Computed values

[r2SCAN+D3(BJ)-ATM] Mg2SiO4 (P-3m1), +2% biaxial strain in the (0001) plane: ΔE vs. the undeformed cell = 6.162 meV per atom, direction-averaged in-plane stress σ_ip (positive for tension) = 4.597 GPa
[PBEsol] Pb2Cd2S3Te (Cm), -0.8% uniaxial deformation along [010]: ΔE vs. the undeformed cell = 0.292 meV per atom, longitudinal stress in uniaxial tension (+) or compression (−) = -0.474 GPa
[PBEsol] Cu2AlBS4 (I-4), ε_biax = +1.6% in the (001) plane: ΔE vs. the undeformed cell = 3.207 meV per atom, direction-averaged in-plane stress σ_ip (positive for tension) = 1.992 GPa
[optB86b-vdW] gallium(III) antimonide-I, ε_biax = +2% in the (001) plane: ΔE vs. the undeformed cell = 5.265 meV per atom, direction-averaged in-plane stress σ_ip (positive for tension) = 1.435 GPa
[OFR2] MgCd2HgSe4 (I-42m), +2.4% biaxial strain in the (001) plane, other dimensions held: ΔE vs. the undeformed cell = 9.360 meV per atom, direction-averaged in-plane stress σ_ip (positive for tension) = 2.378 GPa
[PET-OMat-S (machine-learned potential)] HfIrCu (Cmcm), ε_biax = +0.8% in the (010) plane: ΔE vs. the undeformed cell = 1.649 meV per atom, direction-averaged in-plane stress σ_ip (positive for tension) = 1.950 GPa
[PBEsol] delafossite AgAlO2 (R-3m), +2.4% biaxial strain in the (10-10) plane, other dimensions held: ΔE vs. the undeformed cell = 17.15 meV per atom, direction-averaged in-plane stress σ_ip (positive for tension) = 9.783 GPa
[r2SCAN] ZrRuTe (F-43m), +0.8% uniaxial deformation along [111]: ΔE vs. the undeformed cell = 0.650 meV per atom, longitudinal stress in uniaxial tension (+) or compression (−) = 1.315 GPa